Q: What does PBEsol give for K2RbYI6 (space group R3)?
A: The mean atomic volume is 47.6 Å3/atom.

Q: What does LDA give for Mg₃O₄Zn (space group No. 215)?
A: The ΔEf is -2.60 eV per atom.

Task: estimate the r2SCAN+rVV10 result for CrMoV₁₀ (space group No. 12).
Answer: mean atomic volume 13.2 Å3/atom

Task: estimate the LDA result for LiS8 (space group P-1) (at 6 GPa).
Answer: electronic density of states near the Fermi level (within about 0.2 eV) 0.210 states/eV per atom

Q: What does r2SCAN give for GaHf₄Zn (space group No. 97)?
A: The c-axis resistivity scaling figure of merit (ρ0λ) is 8.822 10⁻¹⁶ Ω m².

Task: estimate the r2SCAN result for CaMg₅P₄ (space group No. 164) (under biaxial strain of +2.4% in the (0001) plane, other dimensions fixed).
Answer: average nearest-neighbor distance 2.668 angstrom, shortest bond length from Ca to its first coordination sphere 3.050 angstrom and maximum distance from Ca to its first-shell neighbors 3.050 angstrom

Task: estimate the PBEsol result for Na₂RbSc₃Se₆ (space group No. 8).
Answer: mean atomic volume 24.4 Å3/atom

Q: What does r2SCAN give for Li₂NaS₄Ta (space group No. 111) ((001) in-plane biaxial strain of +4.5%)?
A: The a is 6.358 angstrom, the c-axis lattice parameter is 6.833 angstrom, the mass density is 2.080 g/cc, the average nearest-neighbor distance is 2.431 angstrom, the shortest bond length from Li to its first coordination sphere is 2.602 angstrom and the maximum distance from Li to its first-shell neighbors is 2.602 angstrom.

Q: What does LDA give for O₄Pb₂Sn (space group No. 1)?
A: The calculated minimum direct band gap is 2.079 eV.

Task: estimate the PET-OMAD-S (machine-learned potential) result for PbSi₅ (space group No. 44).
Answer: Hill shear modulus 35.83 GPa, E_VRH 92.23 GPa, polycrystalline Poisson's ratio ν (Hill average) 0.287, longitudinal acoustic velocity (polycrystalline average) 5.308 km/s, isotropic aggregate VS 2.901 km/s and Debye temperature derived from elastic moduli 340.7 K

Task: estimate the HSE06 result for AsIn₆N₂P₃ (space group No. 156).
Answer: lowest Γ-point phonon frequency excluding acoustic modes (imaginary reported as negative) 30.51 1/cm

Q: What does HSE06 give for strontium telluride (space group No. 194) (pressure: 6 GPa) (remark: without LO-TO splitting)?
A: The ω_max(Γ) is 187 1/cm.

Task: estimate the MACE-MPA-0 (machine-learned potential) result for LaPt2Al2 (space group P4/mmm) (remark: without LO-TO splitting).
Answer: ω_max(Γ) 342 1/cm

Task: estimate the PBEsol+D3(BJ) result for BaMg6Al2 (space group P4/mmm) (remark: doubtful).
Answer: electronic density of states near the Fermi level (within about 0.2 eV) 0.456 states/eV per atom

Task: estimate the CAM-B3LYP result for Zn2C3 (space group C2/m) (remark: doubtful).
Answer: calculated band gap 4.15 eV

Q: What does rVV10 give for S₃Se₇SnW₄ (space group No. 156)?
A: The electronic density of states near the Fermi level (within about 0.4 eV) is 0.481 states/eV per atom, the Hill shear modulus is 25.43 GPa, the E_VRH is 63.99 GPa, the elastic stiffness constant C11 is 125.6 GPa, the elastic stiffness constant C12 is 19.97 GPa and the elastic stiffness constant C13 is 22.91 GPa.